## monoclinic NaCaTiTaO₆ in Pc, no. 7
r2SCAN results
computed band gap: 3.0 eV

## SrMg11Pt in C2/m
r2SCAN results
computed band gap: 0.0 eV